Simulation summary

3-atom Nb cluster on the clean buckled-dimer Si(100)-p(2×2) surface, lowest form found, unreacted with the surface | rev-vdW-DF2 (remark: the same calculation in r2SCAN+rVV10 missed its lab check; may include a change of the surface itself; an atom lies within the surface; a much lower form may have been missed; rests on an intact structure that is metastable against reacting with the surface; the program warned about an electronic state; the flat form isn't level) | energy released per atom on forming the adsorbed cluster from free gas-phase atoms (positive if exothermic): 6.43 eV
AlN(10-10)-supported Nb_2 cluster (bare support), lowest form found, unreacted with the surface | DFT (PBEsol) (remark: the same calculation in r2SCAN+rVV10 missed its lab check; the program warned about an electronic state) | energy released per atom on forming the adsorbed cluster from free gas-phase atoms (positive if exothermic): 5.09 eV